crystal & system & theory & TS distance between the Si and Ge atoms that become bonded [angstrom] & TS distance between the C and Ge atoms that become bonded [angstrom] & d(Si–C) at the TS (bond cleaved) [angstrom] & lower bound on the imaginary vibrational wavenumber of the transition state [cm⁻¹] \\
\hline
clean Ge(111)-2×2 with adatoms & reaction SiH3CH3(g) → SiH3* + CH3* (dissociative adsorption; SiH3 goes to the Ge rest atom and CH3 to the Ge adatom) at an adatom and the nearest rest atom (bare Ge and bare Ge), 1.66 nm² cell & r²SCAN+rVV10 & 2.64 & 2.35 & 2.27 & 409 \\